Simulation summary

Formula & Space group & Functional & Volume [Å³/atom] \\
\hline
orthorhombic RbMnCrF$_{6}$ & Imma & DFT-PBE & 16.4 \\